Formula; Space group; Case; Method; Remark; Result
Zr2Ru3In; P4/mmm; Au substituting for Ru (next to 6 Ru and 8 Zr), 1 in 12; r2SCAN; doubtful; substitution energy 0.31 eV
Nb2RhAl3; P63/mmc; (10-10) surface, 4.5 Å thick; r2SCAN; -; density of states within about 0.2 eV of the Fermi level 0.999 states/eV per atom